First-principles data

1. Li1 S1 Sc1 Te1 [Cc]: vdW-DF3-opt1 electron band mass 1.17 m_e
2. ordered ZnS0.6Se0.2Te0.2 [R3m]: DFT (PBEsol) (remark: doubtful: the gap is so narrow that the bands may be inverted) electron band mass 0.11 m_e